Computed values

With r2SCAN, we obtain for Co substituting for Si in C40 CrSi2 [P6222] (1 in 18) a total magnetization of the cell of 5 Bohr magnetons and a highest spin magnetic moment among all atomic sites of 1.409 Bohr magnetons.

With LDA, we obtain for the neutral V_Zn defect in ZnN₆ [P1] (cell size N_atoms = 28) a total magnetization of the cell of 2 Bohr magnetons and a highest spin magnetic moment among all atomic sites of 0.238 Bohr magnetons.

Calculations on the Lu_Sr defect (10-fold site) in palmierite-type strontium orthovanadate (on 1 of 6 sublattice sites) with PBEsol yield a total magnetization of the cell of 0.995 Bohr magnetons and a highest spin magnetic moment among all atomic sites of 0.558 Bohr magnetons.

With r2SCAN+D3(BJ), we obtain for the Ge_P defect (site 1 of 4) in orthorhombic silicon diphosphide [Pnma] (on 1 of 32 sublattice sites) a total magnetization of the cell of 1 Bohr magnetons and a highest spin magnetic moment among all atomic sites of 0.244 Bohr magnetons.

With r2SCAN, we obtain for the Cl_O defect in TlSbO₃ [R3̄] (on 1 of 18 sublattice sites) a total magnetization of the cell of 1 Bohr magnetons and a highest spin magnetic moment among all atomic sites of 0.158 Bohr magnetons.

Calculations on the Ga_Sn defect (site 1 of 2) in Sn₂PtS₃Se₃ [P3m1] (12.5% Ga doping) with rVV10 (remark: doubtful: the moment doesn't fit the electron count, so bands are partly filled on this k-mesh) yield a total magnetization of the cell of 0.556 Bohr magnetons and a highest spin magnetic moment among all atomic sites of 0.037 Bohr magnetons.

With RS-DDH, we obtain for the neutral Y_Ga defect in YGaI₄ [C2/m] (cell size N_atoms = 36) (remark: doubtful) a total magnetization of the cell of 2 Bohr magnetons and a highest spin magnetic moment among all atomic sites of 0.192 Bohr magnetons.

With PBEsol, we obtain for the Sn_V defect in Cs₂AgVS₄ [Fddd] (25% Sn doping) (remark: doubtful) a total magnetization of the cell of 0.992 Bohr magnetons.

Calculations on Re substituting for Ta in Ba2BiTaO6 [R-3] (1 in 4) with r2SCAN+rVV10 yield a total magnetization of the cell of 2 Bohr magnetons and a highest spin magnetic moment among all atomic sites of 1.100 Bohr magnetons.

Calculations on the neutral Vac_K defect in KVCl₆ [F4̄3m] (cell size N_atoms = 32) with PBEsol (remark: doubtful) yield a total magnetization of the cell of 0.999 Bohr magnetons.

Calculations on the neutral Rhᵢ defect in Na₂LiRhCl₆ [R3] (cell size N_atoms = 30) with optB88-vdW yield a total magnetization of the cell of 1 Bohr magnetons and a highest spin magnetic moment among all atomic sites of 1.357 Bohr magnetons.

Calculations on the neutral V_Mg defect (site 2 of 2) in Mg₂CdO₃ [Cc] (cell size N_atoms = 36) with PBEsol yield a total magnetization of the cell of 2 Bohr magnetons and a highest spin magnetic moment among all atomic sites of 0.370 Bohr magnetons.

With LDA, we obtain for a neutral K vacancy (site 1 of 3) in K3BiO4 [P-1] (32-atom cell) a total magnetization of the cell of 0.993 Bohr magnetons and a highest spin magnetic moment among all atomic sites of 0.557 Bohr magnetons.

With PBEsol, we obtain for Zn substituting for Ga in GaAl2B2N5 [Imm2] (1 in 5) (remark: doubtful: the moment doesn't fit the electron count, so bands are partly filled on this k-mesh) a total magnetization of the cell of 0.778 Bohr magnetons and a highest spin magnetic moment among all atomic sites of 0.168 Bohr magnetons.

With BEEF-vdW, we obtain for the neutral V_F defect (2-fold site) in Ra₂MgF₆ [I4/mmm] (cell size N_atoms = 45) a total magnetization of the cell of 1 Bohr magnetons and a highest spin magnetic moment among all atomic sites of 0.026 Bohr magnetons.

With PBEsol, we obtain for the Mn_Al defect in rock-salt aluminium nitride (on 1 of 16 sublattice sites) a total magnetization of the cell of 4 Bohr magnetons and a highest spin magnetic moment among all atomic sites of 3.314 Bohr magnetons.

Calculations on the neutral V_F defect (3-fold site) in K₃SiF₇ [P4/mbm] (cell size N_atoms = 44) with WC yield a total magnetization of the cell of 1 Bohr magnetons.

With mBJ, we obtain for the Fe_Ga defect in SC16 gallium monoarsenide (on 1 of 16 sublattice sites) a total magnetization of the cell of 5 Bohr magnetons and a highest spin magnetic moment among all atomic sites of 3.451 Bohr magnetons.

With PBEsol, we obtain for the Mn_Ru defect in OsRuP₄ [P2/m] (on 1 of 8 sublattice sites) a total magnetization of the cell of 1 Bohr magnetons and a highest spin magnetic moment among all atomic sites of 0.987 Bohr magnetons.

Calculations on the neutral V_Ge defect in CoGeTe [Pbca] (cell size N_atoms = 24) with optPBE-vdW (remark: doubtful: the moment doesn't fit the electron count, so bands are partly filled on this k-mesh) yield a total magnetization of the cell of 1.793 Bohr magnetons and a highest spin magnetic moment among all atomic sites of 0.763 Bohr magnetons.

Calculations on Br substituting for S (site 3 of 3) in MgLa3AlS7 [P63] (1 in 14) with LDA (remark: doubtful) yield a total magnetization of the cell of 0.198 Bohr magnetons and a highest spin magnetic moment among all atomic sites of 0.049 Bohr magnetons.

With LDA, we obtain for the Cl_O defect (next to 1 H and 1 Se) in potassium biselenite (KHSeO₃) [P1̄] (on 1 of 12 sublattice sites) a total magnetization of the cell of 1 Bohr magnetons and a highest spin magnetic moment among all atomic sites of 0.117 Bohr magnetons.

Calculations on the Sn_Al defect in Mg₂Al₂Se₅ [P3̄m1] (on 1 of 8 sublattice sites) with r2SCAN (remark: doubtful: the moment doesn't fit the electron count, so bands are partly filled on this k-mesh) yield a total magnetization of the cell of 0.555 Bohr magnetons and a highest spin magnetic moment among all atomic sites of 0.121 Bohr magnetons.

Calculations on the Li_Zn defect in dizinc titanate (Zn₂TiO₄) [Fd3̄m] (on 1 of 8 sublattice sites) with PBEsol (remark: doubtful) yield a total magnetization of the cell of 0.493 Bohr magnetons and a highest spin magnetic moment among all atomic sites of 0.031 Bohr magnetons.

Calculations on the neutral Ga_P defect (site 3 of 6) in ordered In₀.₅Ga₀.₅P₀.₇₅As₀.₂₅ [Pm] (cell size N_atoms = 32) with vdW-DF-C09 (remark: doubtful) yield a total magnetization of the cell of 0.010 Bohr magnetons.

Calculations on a neutral As vacancy (site 6 of 6) in Ga5Al3As6Sb2 [Pm] (32-atom cell) with PBEsol (remark: doubtful) yield a total magnetization of the cell of 0.228 Bohr magnetons and a highest spin magnetic moment among all atomic sites of 0.022 Bohr magnetons.

With PBEsol, we obtain for the Ir_Os defect in Li₄OsH₆ [R3̄c] (on 1 of 4 sublattice sites) (remark: doubtful) a total magnetization of the cell of 0.406 Bohr magnetons and a highest spin magnetic moment among all atomic sites of 0.050 Bohr magnetons.

Calculations on a substitutional vanadium impurity at the hafnium site in Ba₂HfTe₄ [P2₁/m] (on 1 of 4 sublattice sites) with LDA yield a total magnetization of the cell of 1 Bohr magnetons and a highest spin magnetic moment among all atomic sites of 1.019 Bohr magnetons.

Calculations on the Cr_V defect in TaVO₅ [Pnma] (on 1 of 4 sublattice sites) with PBEsol+SOC yield a total magnetization of the cell of 0.999 Bohr magnetons, a highest spin magnetic moment among all atomic sites of 0.748 Bohr magnetons and a largest magnitude of the atomic orbital moment μL of 0.049 Bohr magnetons.

With PBEsol+D3(BJ), we obtain for the neutral V_Cs defect (next to 3 Br and 3 Cl) in Cs₃ClBr₂ [P3̄m1] (cell size N_atoms = 24) a total magnetization of the cell of 0.995 Bohr magnetons and a highest spin magnetic moment among all atomic sites of 0.106 Bohr magnetons.

Calculations on the neutral V_I defect (site 2 of 3) in ordered K₀.₂Na₀.₈I [Immm] (cell size N_atoms = 30) with PBEsol yield a total magnetization of the cell of 0.992 Bohr magnetons and a highest spin magnetic moment among all atomic sites of 0.034 Bohr magnetons.

Calculations on the Mg_Ga defect in GaAl₅As₂Sb₄ [P3m1] (on 1 of 4 sublattice sites) with HSE06 (remark: doubtful: a missing or small moment may come from starting with too little spin, or none) yield a total magnetization of the cell of 0.000 Bohr magnetons and a highest spin magnetic moment among all atomic sites of 0.000 Bohr magnetons.